First-principles data

In2 N1 Ni6 in P4/mmm, tetragonal, point defect Va_In (q = 0), 36-atom supercell, elemental reference states
functional: r2SCAN+rVV10
E_f: 2.29 eV

VMoPt4Si6 in Pm, neutral N interstitial, 24-atom cell, from the pure elements
functional: DFT (PBEsol)
E_f: 1.45 eV

AgAl2Te4 in P-42m, neutral Ag vacancy, 28-atom cell, from the pure elements
functional: optB88-vdW
remark: doubtful: it includes the strain energy of another functional's geometry
E_f: -0.08 eV

Ca5 Mn1 Se6 in C2/m, monoclinic, point defect Seᵢ (q = 0), 36-atom supercell, elemental reference states
functional: DFT (PBEsol)
E_f: 1.50 eV

F6 Ra1 Sn1 in R3̄, rhombohedral, point defect Va_F (q = 0), 24-atom supercell, elemental reference states
functional: DFT (PBEsol)
E_f: 4.54 eV

Au1 Ba1 In1 Zn1 in R3m, rhombohedral, point defect Nᵢ (q = 0), 32-atom supercell, elemental reference states
functional: r2SCAN+D3(BJ)-ATM
E_f: -0.67 eV

Ir3 La2 Mn1 Si4 in P4̄m2, tetragonal, point defect Va_Ir (q = 0) (4-fold site), 30-atom supercell, elemental reference states
functional: HSE06 hybrid DFT
remark: doubtful: it includes the strain energy of another functional's geometry
E_f: 2.49 eV

Ag2 Se1 Te2 in P1̄, triclinic, point defect Hᵢ (q = 0), 30-atom supercell, elemental reference states
functional: TM
remark: doubtful: it includes the strain energy of another functional's geometry
E_f: 0.43 eV

Ga1 Ge1 Sb1 in P3̄m1, trigonal, point defect Va_Ge (q = 0), 24-atom supercell, elemental reference states
functional: HSE06 hybrid DFT
remark: doubtful: it includes the strain energy of another functional's geometry
E_f: 2.26 eV

K3CuC4N4 in R3c, neutral Cu vacancy, 48-atom cell, from the pure elements
functional: DFT (PBEsol)
E_f: 4.46 eV

NaFeAlH6 in P312, neutral Al-on-Fe antisite, 72-atom cell, from the pure elements
functional: DFT (PBEsol)
E_f: 1.25 eV

Ge3 Se1 Sn2 Te4 in Cm, monoclinic, point defect Va_Te (q = 0) (site 3 of 4), 30-atom supercell, elemental reference states
functional: HSE06 hybrid DFT
remark: doubtful: it includes the strain energy of another functional's geometry
E_f: 2.19 eV

Ca1 Mg1 Sb2 in Pmmn, orthorhombic, point defect Sb_Mg (q = 0), 32-atom supercell, elemental reference states
functional: DFT (PBEsol)
E_f: 1.88 eV

Cu2 Lu1 O4 in I4₁/a, tetragonal, point defect Va_Lu (q = 0), 28-atom supercell, elemental reference states
functional: r2SCAN+rVV10
remark: doubtful: it includes the strain energy of another functional's geometry
E_f: 11.81 eV

Au1 Cu2 S4 Si1 in I4̄2m, tetragonal, point defect Va_Si (q = 0), 32-atom supercell, elemental reference states
functional: DFT (PBEsol)
E_f: 3.66 eV

Al3 Au4 Ga1 Sr2 in P4̄m2, tetragonal, point defect Ga_Al (q = 0) (4-fold site), 30-atom supercell, elemental reference states
functional: DFT (PBEsol)
E_f: 0.08 eV

Mo4 Ta1 Ti1 in Cmmm, orthorhombic, point defect Ta_Ti (q = 0), 36-atom supercell, elemental reference states
functional: HSE06 hybrid DFT
remark: doubtful: it includes the strain energy of another functional's geometry
E_f: -0.19 eV

S2 Se2 Sn1 Ti1 in P3̄m1, trigonal, point defect Va_Ti (q = 0), 54-atom supercell, elemental reference states
functional: rVV10
E_f: 5.91 eV

Cd4 Te5 Zn1 in I4̄m2, tetragonal, point defect Zn_Cd (q = 0) (site 1 of 2), 30-atom supercell, elemental reference states
functional: DFT (PBEsol)
E_f: -0.01 eV

Br1 I1 K1 Rb1 in P4/mmm, tetragonal, point defect Va_Rb (q = 0), 32-atom supercell, elemental reference states
functional: r2SCAN meta-GGA
remark: doubtful: it includes the strain energy of another functional's geometry
E_f: 5.10 eV

CdZn5S5Se in Cm, neutral Se-on-S antisite (site 1 of 5), 36-atom cell, from the pure elements
functional: PET-MAD-S 1.6 (machine-learned potential)
E_f: 0.36 eV

Al5 P1 Sb4 in I4̄, tetragonal, point defect Sb_P (q = 0), 40-atom supercell, elemental reference states
functional: vdW-DF-cx
remark: doubtful: it includes the strain energy of another functional's geometry
E_f: 1.01 eV

KNaSn2Cl6 in R3, neutral K-on-Sn antisite (6-fold site), 30-atom cell, from the pure elements
functional: DFT-LDA
remark: doubtful: it includes the strain energy of another functional's geometry
E_f: -1.68 eV

Mo1 Si4 Ta1 Ti2 in Pmm2, orthorhombic, point defect Va_Mo (q = 0), 32-atom supercell, elemental reference states
functional: PET-OMAD-S (machine-learned potential)
E_f: 2.28 eV